crystal	symmetry	system	method	remark	result	expt.
HgNiO3	R-3c	(10-11) surface	r²SCAN	perhaps lowered by a distortion	surface energy per unit area 0.83 J m-2	-
PbNi$_{2}$TiO$_{6}$	R3	-	r2SCAN+U	-	calculated direct band gap 1.93 eV	-
Ba$_{3}$Sc$_{2}$N$_{4}$	Pnna	-	r²SCAN	-	formation energy per atom -1.20 eV atom⁻¹	-
Cu2ZnMn(AsO4)2	Pmma	-	r2SCAN+U	-	calculated band gap 0.86 eV	-
Na$_{2}$TcPb	R3m	-	r²SCAN	-	formation energy per atom -0.12 eV atom⁻¹	-
C14 Laves phase NbFe$_{2}$	-	double counting: fixed, bands: pbesol, kelvin: 600	PBEsol+DMFT at 600 K with a fixed double counting	-	minimum of the magnetic-ion character at the VBM and at the CBM (DMFT, 0 if gapless or if the gap is set by a wide band) 0.00 %	-
In$_{4}$Sn$_{3}$O$_{12}$	R3	-	DD-r2SCANH with spin-orbit coupling	-	calculated band gap 3.41 eV	In4Sn3O12 (phase not stated): optical gap = 3.5 eV (film, 1e+21 carriers per cm³, 298 K, rough value, sputtered at room temperature, degenerate n-type, optical transmission)
La2PtGe2	I41/amd	-	r²SCAN	-	atomic volume 24.8 A^3/atom	-